Q: What does PET-OMat-S (machine-learned potential) give for monoclinic AsCaN₄P (Cc)?
A: The volume is 13.1 Å³/atom.

Task: estimate the MACE-MPA-0 (machine-learned potential) result for monoclinic Ag₂Au₂O₄PbSn (C2).
Answer: volume 18.1 Å³/atom

Task: estimate the r²SCAN result for rhombohedral Cd₅Se₂Te₃ (R3m).
Answer: volume 32.6 Å³/atom

Task: estimate the MS-PBEl result for hexagonal AsCaInO (P6₃mc).
Answer: volume 22.0 Å³/atom

Task: estimate the GAM result for rhombohedral Al₅AsSb₄ (R3m) (at a pressure of 6 GPa).
Answer: volume 26.6 Å³/atom

Task: estimate the r²SCAN result for monoclinic Ge₂Nb₂O₇ (C2/m).
Answer: volume 12.7 Å³/atom

Q: What does HSE give for hexagonal Au₆InMg (P6̄m2)?
A: The volume is 17.9 Å³/atom.

Q: What does GGA-PBEsol give for tetragonal Ba₂Ge₂RhRu (P4̄m2)?
A: The volume is 25.5 Å³/atom.

Q: What does r²SCAN give for orthorhombic LiZr₃ (Pmmn)?
A: The volume is 21.5 Å³/atom.

Task: estimate the SevenNet-l3i5 (machine-learned potential) result for Sc2ZrN3 (Immm).
Answer: volume 11.8 Å³/atom

Q: What does OFR2 give for trigonal AsLaO₆Pt (P312)?
A: The volume is 12.9 Å³/atom.

Task: estimate the GGA-PBEsol result for InBN2 (I-42d).
Answer: volume 9.5 Å³/atom